Calculated properties

Calculations on Mg₄AsI₅ (space group I4/mmm) with PBE+D3(BJ) yield a ΔH_f of -1.01 eV atom⁻¹.
Calculations on TaTiW₂ (space group Pmmm) with DFT (PBEsol) yield a ΔH_f of -0.02 eV atom⁻¹.